Computed values

Task: estimate the ωB97M-V//r2SCAN+rVV10 result for CF4 adsorbed on bare Si0.5Ge0.5(100), with buckled dimers (p(2×2)) (coverage 0.82 per nm², intact) (remark: the same calculation in r2SCAN+rVV10 missed its lab check; one random arrangement of the alloy).
Answer: adsorption energy (negative if bound) -0.25 eV

Task: estimate the rev-vdW-DF2 result for iridium (211) substrate carrying an adsorbed layer of atomic nitrogen (in-plane cell area 1.09 nm²) (remark: the surface itself rearranges).
Answer: φ (coverage 17.4 nm⁻²) 6.17 eV and adsorbate Bader charge, averaged over the adlayer, at 17.4 adsorbates/nm² -0.73 e

Q: What does r2SCAN-D4/SMD//B3LYP-D4 with 12 explicit outer waters give for the aqueous equilibrium [As(OH)3] + C2H4O2 ⇌ [As(C2H3O2)(OH)2] + H2O (ligand, in any protonation state: acetate) (remark: not checked against measurements, and ωB97M-V/SMD's mean absolute error on binding constants is 1.8 log units; a structure keeps a stray imaginary mode)?
A: The log K at 25 °C is -1.3.

Q: What does r2SCAN molecular dynamics give for one impact of a neutral 5 eV Cl atom on clean Si(100) surface with the p(2×2) buckled-dimer reconstruction (θi = 0° from the normal, aim point 0.1 Å off the topmost Si, impact parameter b = 0.10 Å (top Si) and 1.82 Å (Si, 1.4 Å deep), T_slab = 0 K, depth = 0 at the topmost host atom, positive downward) (remark: one trajectory, not a mean)?
A: The kinetic energy (KE) of the substrate atoms at a simulation time of 109.2 fs is 2.74 eV, the kinetic energy (KE) of the substrate atoms at a simulation time of 148.2 fs is 2.07 eV, the kinetic energy (KE) of the substrate atoms at a simulation time of 205 fs is 2.41 eV, the kinetic energy (KE) of the substrate atoms at a simulation time of 245.8 fs is 3.17 eV, the kinetic energy (KE) of the substrate atoms at a simulation time of 269.8 fs is 3.72 eV and the kinetic energy (KE) of the substrate atoms at a simulation time of 329.8 fs is 3.05 eV.

Q: What does r2SCAN with semicore states give for a Ga atom (bonded to 5 O at 1.87 to 1.97 Å) in a-GaZnO (Ga:Zn = 5:1) (quenched structure 1, no defects) (remark: such values missed their lab check; a learned potential made the glass)?
A: The ⁷¹Ga quadrupolar coupling constant C_Q is -7.5 MHz.

Q: What does LAK on r2SCAN geometries give for an O atom (bonded to 2 In and 1 Zn; to 3 In and 1 Zn without the defect; 2.68 Å from the defect) at an O vacancy (charge 0; the missing O was bonded to 4 In; nearest metals In at 2.0 Å, In at 2.1 Å, In at 2.5 Å, In at 2.5 Å and Ga at 3.5 Å) in InGaZnO4 (amorphous, low density, 5.53 g/cm³) (remark: such values missed their lab check; a learned potential made the glass)?
A: The electric quadrupole coupling constant C_Q of the O-17 nucleus is 4.35 MHz.

Task: estimate the r2SCAN with HSE06 band edges result for interstitial Cr in tetragonal perovskite barium titanium oxide (remark: the perfect host is probably unstable at 0 K; a lower state may be missing; less sure for a partly filled d or f shell; the host's gap is unsure).
Answer: charge-state transition level (3+/2+) referenced to the VBM 1.56 eV and charge-state transition level (3+/2+) under the CBM 1.75 eV

Q: What does LAK on r2SCAN geometries give for an O atom (bonded to 1 In and 3 Ga; 3.06 Å from the defect) at an O vacancy (charge 0; the missing O was bonded to 2 Ga and 1 Zn; nearest metals Zn at 1.5 Å, Ga at 1.6 Å, Ga at 2.3 Å, Ga at 2.5 Å and Ga at 3.4 Å) in amorphous InGaZnO_x (In/Ga/Zn molar ratio 2/1/1) (remark: such values missed their lab check; a learned potential made the glass)?
A: The electric quadrupole coupling constant C_Q of the O-17 nucleus is -1.59 MHz.

Q: What does r2SCAN with HSE06 band edges give for interstitial P in Pb2ZrTiO6 (PZT 50/50) in R3m (remark: a lower state may be missing; the host's gap is unsure)?
A: The charge-state transition level (3+/-) referenced to the VBM is 2.85 eV and the charge-state transition level (3+/-) under the CBM is 1.03 eV.

Task: estimate the DFT (r2SCAN) result for a Zn atom (bonded to 5 O at 1.93 to 2.12 Å) in amorphous InGaZnO_x (In/Ga/Zn molar ratio 3/2/1) (quenched structure 2, no defects) (remark: such values missed their lab check; a learned potential made the glass).
Answer: electric quadrupole interaction constant C_Q(⁶⁷Zn) 24.8 MHz and quadrupolar asymmetry 0.37

Task: estimate the transition-state theory on ωB97M-V//r2SCAN+rVV10 result for B2H6 adsorbed on OH-terminated amorphous Al2O3 (7.2 OH nm⁻²) (A = 1.11 nm² per cell) (remark: not checked against measurements; includes a surface proton's move; one patch of a glass that a learned potential made; the slab has a lower form).
Answer: Arrhenius activation energy of molecular desorption at 250 °C 0.44 eV, log10 of the rate coefficient for molecular desorption in s⁻¹ at 150 °C 9.8, log10 of the rate coefficient for molecular desorption in s⁻¹ at 250 °C 10.9, log10 of the rate coefficient for molecular desorption in s⁻¹ at 350 °C 11.5 and log10 of the rate coefficient for molecular desorption in s⁻¹ at 450 °C 12.0

Task: estimate the r2SCAN-D4//ωB97X-D3(BJ) result for the gas-phase dissociative electron attachment e⁻ + SiH3CH2SiH2Me → SiH2Me + CH2SiH3⁻ (parent molecule: 1,3-disilabutane) (remark: not checked against measurements).
Answer: thermochemical threshold Eth(0 K) 2.62 eV

Q: What does PBEsol ΔSCF on r2SCAN+rVV10 geometries give for a C atom (in C11H13Hf; bonded to H, 2 C and Hf; one of 10 alike) of the adsorbed product of the step O-H* + HfCp2Me2 → O-Hf(C5H5)2Me* + CH4 on silanol-terminated SiO2 (α-cristobalite, (101) face) with 4.9 single ≡Si–OH sites per nm² (coverage = 0.61/nm2) (remark: its lab check passed, but had no case like this; the product may have lower forms)?
A: The carbon 1s ionisation energy referred to the adsorbate-free surface's vacuum level after calibration against a single measured line is 290.21 eV.

Task: estimate the PBEsol on r2SCAN geometries result for scandium replacing boron at the intrinsic stacking fault on the (111) plane in BN (boron nitride) in F-43m (q = 0) (remark: not checked against measurements).
Answer: segregation energy at the site closest to the fault plane (negative = bound) -0.666 eV

Q: What does ωB97M-V//ωB97X-D3(BJ) give for gaseous Rh(MeCp)(cod) (name: (1,5-cyclooctadiene)(methylcyclopentadienyl)rhodium)?
A: The energy change of the cation on relaxation from the neutral geometry is -0.57 eV.

Task: estimate the transition-state theory on optB88-vdW//r2SCAN+rVV10 result for tetrakis(dimethylamido)hafnium adsorbed on a full inhibitor layer of bis(dimethylamino)dimethylsilane (bound by SiMe2(NMe2)2 + H* → SiC4H12N* + C2H7N; 2.0 per nm²) on β-phase Si3N4(0001) covered by 6.0 OH and 6.0 NH per nm² (A = 1.50 nm² per cell) (remark: not checked against measurements; the slab has a lower form; with estimated vibrations).
Answer: log10 of the rate coefficient for molecular desorption in s⁻¹ at 150 °C 10.9 and log10 of the rate coefficient for molecular desorption in s⁻¹ at 250 °C 12.5

Task: estimate the B3LYP-D4/C-PCM with no outer waters result for [Zn(OH)4]²⁻ dissolved in water (tetrahedral shape, 2S + 1 = 1).
Answer: bond distance d(O–H) for the H with the most positive atomic charge 0.967 Å, zero-point energy 121.9 kJ mol⁻¹, harmonic frequency ω of the symmetric stretching vibration of the bonds around Zn 435 cm^-1 and CN_Zn 4

Task: estimate the DFT (PBEsol) result for randomly distributed Al vacancies in TiAl (titanium aluminide) in P4/mmm (Al-site fraction 6%, overall site fraction 2.9/100).
Answer: typical dNN(Al–Al) 2.79 Å, typical shortest Al–Ti distance for each Al atom 2.80 Å and typical dNN(Ti–Ti) 2.79 Å

Q: What does hybrid DFT (HSE06) give for a Cr-on-Hf substitution in monoclinic hafnium dioxide (charge +1, spin 1/2, about C1 symmetry, nucleus: Hf with 7 O at 2.05 to 2.28 Å, 3.32 Å from the atom with the most spin)?
A: The spin density integrated over the atom's Voronoi cell is 0.003 electrons and the d-orbital spin population in the atom's PAW sphere is 0.002 electrons.

Task: estimate the DFT (r2SCAN) result for interstitial Cr in diamond-cubic Ge in Fd-3m (in the lowest form on its migration path) (remark: this method missed its lab check).
Answer: trace of the relaxation volume tensor for q = +1, EF at the VBM 13.5 Å^3 and relaxation volume ΔV_rel of the +1 charge state, Fermi energy at the conduction band edge 21.0 Å^3

Q: What does ωB97M-V//ωB97X-D3(BJ) give for the gas-phase dissociation BCl3(SMe2)⁺ (in loosely held pieces) → BCl3⁺ + Me2S (remark: not checked against measurements)?
A: The 0 K dissociation energy is 3.16 eV.

Q: What does HISS give for self-localized holes in the peroxide configuration (q = +2) in an amorphous In-Ga-O network with 1 In to every 2 Ga (on atoms at most a few Å from an O site at the VB maximum, starting bond distances to Ga/In/In = 1.95/2.14/2.23 Å, EC − EF = 0, ref. perfect film) (remark: a learned potential made the glass; not checked against measurements, and a related check on crystals missed; one site in one model)?
A: The ΔEf (charge +2) is 3.88 eV.

Task: estimate the PBEsol on r2SCAN+rVV10 geometries result for a vacancy of O at the 180° domain wall on (010) in polar orthorhombic (Pca21) Hf0.5Zr0.5O2 (with the tetragonal pattern reversed and the polar layers in register, which is locally Pbca, cations ordered in planes that alternate along c, charge 0, defect at (0.25, 0.25, 0.25) of the non-polar parent's cell, 4-fold O site, one defect per 53 Å² of wall, wall moving with oxygen crossing the cation plane) (remark: not checked against measurements).
Answer: domain-wall step barrier through the defect, easier direction 0.766 eV, barrier to the wall stepping through the defect in the less favorable direction 0.770 eV, Ea for domain-wall motion past the defect (overall, easy direction) 0.766 eV, overall migration barrier of the domain wall past the defect in the harder direction 0.770 eV and pristine-wall migration barrier for the same area of wall 0.729 eV

Task: estimate the DFT (r2SCAN) result for an O atom (bonded to 2 In and 1 Ga; 2.90 Å from the defect) at an O vacancy (charge 0; the missing O was bonded to 3 In and 1 Ga; nearest metals Ga at 1.6 Å, In at 1.8 Å, In at 2.4 Å, In at 2.7 Å and In at 3.4 Å) in amorphous InGaZnO_x (In/Ga/Zn molar ratio 3/1/1) (remark: not checked against measurements; a learned potential made the glass; with the core hole its sign may differ).
Answer: O 1s binding energy shift in the initial-state approximation, relative to the O mean in the pristine film -0.14 eV and change in the atom's initial-state O 1s binding energy on introducing the defect -0.06 eV

Task: estimate the HSE06 + Boltzmann transport with a constant mean free path result for A15 Nb3Al in Pm-3n (r2SCAN structure) (remark: the same calculation in r2SCAN missed its lab check; the lattice has imaginary phonons at 295 K in one or more functionals).
Answer: normal Hall coefficient at 295 K (low field, negative for n-type conduction) -1.33 ×10⁻¹⁰ m³/C

Task: estimate the r2SCAN on r2SCAN+rVV10 geometries result for an N atom (bonded to H, C and N, and to Ti of the surface) of intact adsorbed benzotriazole on bare C54-TiSi2(001) (coverage 0.64 per nm²) (remark: the thin slab distorts; the surface is metastable, as it has a lower form).
Answer: initial-state Bader charge of N (no core hole) -0.95 e, final-state partial charge on N from Bader analysis, including the charge of the core hole -1.01 e and Bader electrons gained by the adsorbate upon core-hole creation (overestimates the charge transfer) 0.60

Q: What does r2SCAN+rVV10 give for octafluorocyclobutane adsorbed on bare NiSi(010), in the setting Pnma, whose b is the shortest axis (coverage 0.89 per nm², reacted: split into C4F6 (unbound) and 2 × F (on Si), 2 C-F bonds opened) (remark: not checked against measurements; the thin slab distorts; the surface is metastable, as it has a lower form; other products may be lower)?
A: The energy change on reactive adsorption of the gas-phase molecule (negative if exothermic) is -4.18 eV.

Task: estimate the ωB97X-D3(BJ) result for gaseous W(NtBu) (name: (tert-butylimido)tungsten).
Answer: d(W–N) 1.688 Å

Q: What does DD-PBE0 on HSE06 geometries give for a N-on-O antisite in sinoite (disilicon dinitride oxide) (0 charge state, S = 1/2, symmetry close to Cs)?
A: The total spin-up minus spin-down population of the N atoms is 0.98 electrons, the total spin-up minus spin-down population of the O atoms is 0.01 electrons and the total spin-up minus spin-down population of the Si atoms is 0.01 electrons.

Q: What does r2SCAN-D4//PBE0-D3(BJ) give for the gas-phase reaction ZrEt(NMe2)3 → ZrH(NMe2)3 + C2H4 (remark: not checked against measurements)?
A: The single-step enthalpy barrier at 298 K is 128.9 kJ mol⁻¹.

Q: What does PBE0-D3(BJ)//ωB97X-D3(BJ) give for the gas-phase ion-pair formation e⁻ + AsO2I → AsOI⁺ + O⁻ + e⁻ (remark: not checked against measurements)?
A: The thermochemical threshold Eth(0 K) is 11.11 eV.

Task: estimate the DLPNO-CCSD(T)/CBS//B3LYP-D4 plus ωB97M-V/SMD solvation result for the reaction CH3C(O)OOH + [SiH2(BH3)(SiH2OH)]⁻ → CH3COOH + [SiH2(BH3)(OSiH2OH)]⁻ in aqueous solution (1 M undissociated species in pure water, implicit solvent only) (remark: checked against only a few measurements).
Answer: ΔG of reaction (25 °C) -542.8 kJ mol⁻¹